{"compound": "Sc6PdP2Se3", "space_group": "C2/m", "method": "DFT-r2SCAN", "400–700 nm absorption cross section per volume of a sphere in water in the small-particle limit [μm²/μm³]": 15, "700–1350 nm absorption cross section per volume of a sphere in water in the small-particle limit [μm²/μm³]": 13}
{"compound": "ZrTaCr", "space_group": "Imma", "method": "DFT-r2SCAN", "400–700 nm absorption cross section per volume of a sphere in water in the small-particle limit [μm²/μm³]": 13, "700–1350 nm absorption cross section per volume of a sphere in water in the small-particle limit [μm²/μm³]": 3.6}
{"compound": "tetragonal Sc4Ni5Zn", "space_group": "P4/mmm", "method": "DFT-r2SCAN", "400–700 nm absorption cross section per volume of a sphere in water in the small-particle limit [μm²/μm³]": 19, "700–1350 nm absorption cross section per volume of a sphere in water in the small-particle limit [μm²/μm³]": 8.2}
{"compound": "tetragonal IrPdIn2", "space_group": "P4/mmm", "method": "DFT-r2SCAN", "400–700 nm absorption cross section per volume of a sphere in water in the small-particle limit [μm²/μm³]": 17, "700–1350 nm absorption cross section per volume of a sphere in water in the small-particle limit [μm²/μm³]": 8.0}
{"compound": "LaIrSn3", "space_group": "I4mm", "method": "DFT-r2SCAN", "400–700 nm absorption cross section per volume of a sphere in water in the small-particle limit [μm²/μm³]": 13, "700–1350 nm absorption cross section per volume of a sphere in water in the small-particle limit [μm²/μm³]": 4.0}
{"compound": "tetragonal Sc3Pd12Al", "space_group": "P4/mmm", "method": "DFT-r2SCAN", "400–700 nm absorption cross section per volume of a sphere in water in the small-particle limit [μm²/μm³]": 9.8, "700–1350 nm absorption cross section per volume of a sphere in water in the small-particle limit [μm²/μm³]": 5.8}
{"compound": "cubic NiPdPtIn", "space_group": "F-43m", "method": "DFT-r2SCAN", "400–700 nm absorption cross section per volume of a sphere in water in the small-particle limit [μm²/μm³]": 19, "700–1350 nm absorption cross section per volume of a sphere in water in the small-particle limit [μm²/μm³]": 5.5}
{"compound": "monoclinic Ni3Cu2Zn4", "space_group": "C2/m", "method": "DFT-r2SCAN", "400–700 nm absorption cross section per volume of a sphere in water in the small-particle limit [μm²/μm³]": 22, "700–1350 nm absorption cross section per volume of a sphere in water in the small-particle limit [μm²/μm³]": 4.4}
{"compound": "Sr2MnO3Br", "space_group": "P4/nmm", "method": "r2SCAN+U+rVV10", "400–700 nm absorption cross section per volume of a sphere in water in the small-particle limit [μm²/μm³]": 3.6, "700–1350 nm absorption cross section per volume of a sphere in water in the small-particle limit [μm²/μm³]": 5.0}
{"compound": "monoclinic AgGaAl4", "space_group": "P2_1/m", "method": "DFT-r2SCAN", "400–700 nm absorption cross section per volume of a sphere in water in the small-particle limit [μm²/μm³]": 4.8, "700–1350 nm absorption cross section per volume of a sphere in water in the small-particle limit [μm²/μm³]": 1.1}
{"compound": "Au4AlGe", "space_group": "C2/c", "method": "DFT-r2SCAN", "400–700 nm absorption cross section per volume of a sphere in water in the small-particle limit [μm²/μm³]": 14, "700–1350 nm absorption cross section per volume of a sphere in water in the small-particle limit [μm²/μm³]": 2.7}
{"compound": "tetragonal YMo2Fe2", "space_group": "I4/mmm", "method": "DFT-r2SCAN", "400–700 nm absorption cross section per volume of a sphere in water in the small-particle limit [μm²/μm³]": 8.8, "700–1350 nm absorption cross section per volume of a sphere in water in the small-particle limit [μm²/μm³]": 4.2}